Calculated properties

When silver at the manganese position (7-fold site) in MnSe (space group Pmm2, No. 25) (1 out of 12) is calculated with r2SCAN+rVV10 (remark: doubtful: the moment doesn't fit the electron count, so bands are partly filled on this k-mesh), the net spin moment of the cell is 4.484 μB and the largest spin moment on one atom is 4.382 μB.